First-principles data

Al3BNP3(010) slab [Cm], 5.2 Å film
functional: r²SCAN
calculated E_gap: 0.40 eV